Computed values

At the r2SCAN meta-GGA level, ordered Ba₀.₅Ca₀.₅O₂ (P4/mmm) (remark: without LO-TO splitting) shows a maximum zone-center phonon frequency (no LO-TO splitting) of 943 cm⁻¹.

According to r2SCAN+D4, As₂GeTe₄ (R3̄m) (spin-unpolarized) has a ΔE_f of 0.01 eV atom⁻¹.

At the HSE06 with spin-orbit coupling where it matters, over all directions level, double perovskite O₆SbSr₂Y shows an electron effective mass of 0.42 m0.

At the r2SCAN meta-GGA level, CuGa₂Zr(211) (P4/mmm) shows a surface formation energy of 1.69 J/m^2.